Calculated properties

Task: estimate the ωB97M-V//ωB97X-D3(BJ) result for the gas-phase ligand exchange Ir(acac)3 + BH3 → IrH(acac)2 + BH2OC(CH3)(CHC(CH3)(O)) (acac: acetylacetonate).
Answer: κ_Eck at 100 °C for the highest-lying TS 1.1, κ_Eck at 200 °C for the highest-lying TS 1, κ_Eck at 300 °C for the highest-lying TS 1 and κ_Eck at 400 °C for the highest-lying TS 1

Task: estimate the ωB97M-V//ωB97X-D3(BJ) result for the reaction of ZrCl3F with HF to form ZrCl2F2 and HCl in the gas phase.
Answer: κ_Eck at 100 °C for the highest-lying TS 1, κ_Eck at 200 °C for the highest-lying TS 1, κ_Eck at 300 °C for the highest-lying TS 1 and κ_Eck at 400 °C for the highest-lying TS 1

Q: What does ωB97M-V//ωB97X-D3(BJ) give for the gas-phase abstraction Ta(CH3)3Cl2 + GeH3 → Ta(CH3)3Cl + GeH3Cl (remark: a structure keeps a stray imaginary mode)?
A: The κ_Eck at 100 °C for the highest-lying TS is 1, the κ_Eck at 200 °C for the highest-lying TS is 1, the κ_Eck at 300 °C for the highest-lying TS is 1 and the κ_Eck at 400 °C for the highest-lying TS is 1.

Q: What does ωB97M-V//ωB97X-D3(BJ) give for the gas-phase ligand exchange MoHCp(CO)3 + AlCl3 → MoHCl(CO)3 + AlCpCl2?
A: The κ_Eck at 100 °C for the highest-lying TS is 1, the κ_Eck at 200 °C for the highest-lying TS is 1, the κ_Eck at 300 °C for the highest-lying TS is 1 and the κ_Eck at 400 °C for the highest-lying TS is 1.

Task: estimate the ωB97M-V//ωB97X-D3(BJ) result for the gas-phase abstraction Ir(EtCp)(CO)2 + O → Ir(cyclo[C(CHCH3)CHCHCHCH])(CO)2 + OH.
Answer: κ_Eck at 100 °C for the highest-lying TS 1, κ_Eck at 200 °C for the highest-lying TS 1, κ_Eck at 300 °C for the highest-lying TS 1 and κ_Eck at 400 °C for the highest-lying TS 1

Q: What does ωB97M-V//ωB97X-D3(BJ) give for the gas-phase protolysis InCl2I + HI → InClI2 + HCl?
A: The κ_Eck at 100 °C for the highest-lying TS is 1, the κ_Eck at 200 °C for the highest-lying TS is 1, the κ_Eck at 300 °C for the highest-lying TS is 1 and the κ_Eck at 400 °C for the highest-lying TS is 1.